DFT results

PBE gives Nb5Ni4P4 [I4/m] a mass per unit volume of 7.78 g/cc, a formation energy with respect to competing phases of -54 meV atom⁻¹, an E_coh of 6.10 eV atom⁻¹ and an electronic DOS g(E_F) of 0.47 per eV per atom. r2SCAN+D4 gives alpha-mercuric sulfide a mass per unit volume of 7.92 g/cc and a formation energy with respect to competing phases of -152 meV atom⁻¹. In experiments on HgS (P3121), the density is 8.187 g/cm³ (α (cinnabar)).